DFT results

crystal, space group, case, method, remark, electron band mass [m₀]
Ba2ZrTiO6, Fm-3m, +2% uniaxial strain along [001], DFT-LDA, -, 0.58
Ga5P2As2Sb, Cm, -1.5% biaxial strain in the (001) plane, PBEsol+D3(BJ), -, 0.06
Pb2ZrTiO6, P4mm, "-3% biaxial strain in the (100) plane, other dimensions held", GLLB-SC, doubtful, 0.47
WMo3S8, P-6m2, -0.75% uniaxial strain along [11-20], r2SCAN meta-GGA, doubtful, 0.57
Cu2ZnSiSe4, I-42m, -, PBEsol+U, -, 0.11
YSc2In2N5, R3m, "+3% biaxial strain in the (0001) plane, other dimensions held", GGA-PBE, -, 0.61
HfZrO4, P-4m2, -, GGA-PBEsol, -, 0.80
InGaAlN3, Cc, -, GGA-PBE, -, 0.17
Sr2ZrPbO6, Fm-3m, -, GGA-PBEsol, -, 0.38
BeCd2HgS4, Pm, -, revPBE, -, 0.16
2H-WTe2, P63/mmc, -, GGA-PBE, -, 0.42
BaPbTi2O6, Pmm2, -, GGA-PBE, doubtful, 0.70
In2Ga5AlN8, Cm, +4.5% biaxial strain in the (100) plane, GGA-PBE, -, 0.09
CsPbBr3, Amm2, +2.4% uniaxial strain along [010], DFT-LDA, -, 0.21
clinopyroxene MgGeO3, C2/c, +3.6% uniaxial strain along [001], GGA-PBEsol, -, 0.34
SnHfSi2O8, Imm2, -, GGA-PBEsol, -, 0.33